## wurtzite-type Al0.75Sc0.25N substituted with magnesium on 12.5% of the cation sites and compensating nitrogen vacancies on 4.17% of the nitrogen sites, cell and ions relaxed to zero stress, single Al30Sc12Mg6N46 SQS cell
r2SCAN+rVV10 results
crystal density: 3.195 g/cm³
effective polar optical phonon frequency in the plane normal to c: 589 cm⁻¹
effective polar phonon frequency along c: 456 cm⁻¹

## unimolecular decomposition Ti(O)H⁻ → O + TiH⁻ in vacuum
ωB97M-V//ωB97X-D3(BJ) results
remark: not checked against measurements
dissociation energy D_0: 7.27 eV

## perovskite-type CaTiO3 in which zirconium replaces 5 of the titanium atoms in 8 formula units, one SQS supercell relaxed to zero stress, P1 symmetry, pseudocubic a ≤ b ≤ c
DFT-PBEsol results
remark: not checked against measurements; the cell is polar, so this may be a frozen ferroelectric's response; includes local shifts around the defects
P_ion (formal charges): 6.2 μC/cm²

## ZnO (hexagonal, P63mc) with 2.78% Sb occupancy on the Zn site (1.2×10²¹ cm⁻³), neutral impurities periodically arranged on sites of 3m symmetry, undoped crystal's r2SCAN cell dimensions, no spin-orbit interaction
TASK on r2SCAN geometries results
remark: not checked against measurements; another form is close in energy, and other methods may prefer it
E_F − E_C (undoped host with the same number of electrons in jellium): 1.150 eV